Calculated properties

With DFT (r2SCAN), we obtain for monoclinic B1 Cl4 K1 O12 S4 in Cc (remark: has imaginary modes) an electronic permittivity of 2.19, a refractive index of 1.48, a birefringence of 0.048, a reflectance below the gap of 0.038, an electronic polarisability of 28.3 Å³ per formula unit and a highest polar longitudinal frequency of 1419 cm-1.